Simulation summary

Task: estimate the SevenNet-l3i5 (machine-learned potential) result for MgZn2Se3 in Imm2.
Answer: min. optical phonon freq. at Γ (imag. as negative) 60.00 cm^-1

Task: estimate the PET-OMat-S (machine-learned potential) result for PtPb$_4$C$_4$Sn in P3m1, No. 156.
Answer: min. optical phonon freq. at Γ (imag. as negative) 24.65 cm^-1

Task: estimate the rev-vdW-DF2 result for h-BN (under +1.5% shear between [11-20] and [1-100]).
Answer: min. optical phonon freq. at Γ (imag. as negative) 35.43 cm^-1

Q: What does PET-OMat-S (machine-learned potential) give for Hf$_2$Ti$_2$VSi$_3$ in Pm, No. 6?
A: The min. optical phonon freq. at Γ (imag. as negative) is 101.4 cm^-1.

Task: estimate the SevenNet-l3i5 (machine-learned potential) result for LaWSb$_3$ in Pbcm, No. 57.
Answer: min. optical phonon freq. at Γ (imag. as negative) 18.06 cm^-1

Q: What does GGA-PBEsol give for Os in P63/mmc (+1.5% biaxial strain in the (0001) plane)?
A: The min. optical phonon freq. at Γ (imag. as negative) is 167.2 cm^-1.

Q: What does LDA give for Al$_4$P$_3$N in Amm2, No. 38?
A: The min. optical phonon freq. at Γ (imag. as negative) is 98.84 cm^-1.

Q: What does GGA-PBE give for GeSi$_8$C in Imm2, No. 44?
A: The min. optical phonon freq. at Γ (imag. as negative) is 75.44 cm^-1.

Task: estimate the PBE+D3(BJ) result for ordered W$_{0.5}$Mo$_{0.5}$Se$_2$ in Pmmn, No. 59 (uniaxially strained by -1.5% along [001]).
Answer: min. optical phonon freq. at Γ (imag. as negative) 27.96 cm^-1

Task: estimate the GGA-PBEsol result for CdHgSeTe in P3m1 (-1.5% uniaxial strain along [0001], other dimensions held).
Answer: min. optical phonon freq. at Γ (imag. as negative) 23.52 cm^-1

Task: estimate the GGA-PBEsol result for Ca$_2$Sc$_2$CAs$_2$ in P-6m2, No. 187 (+3.6% strain along [0001], no Poisson relaxation).
Answer: min. optical phonon freq. at Γ (imag. as negative) 73.73 cm^-1

Task: estimate the GGA-PBE result for AlCu in Pmmn (+2.4% biaxial strain in the (010) plane).
Answer: min. optical phonon freq. at Γ (imag. as negative) 120.0 cm^-1